Computed values

C in an interstitial position (Cᵢ) in monoclinic hafnium dioxide [P2₁/c] (μ_tot(q = +4) = 0 μB, μ_tot(q = +3) = 1 μB, q = +3 in a metastable atomic configuration) was studied in DFT (r2SCAN) (remark: one charge is never the lowest (negative U); the host also self-traps holes; such barriers missed their lab check, and real ones can be far lower), where its classical thermal barrier for hole capture from the 1D configuration-coordinate model, starting charge state +3 equals 1.38 eV.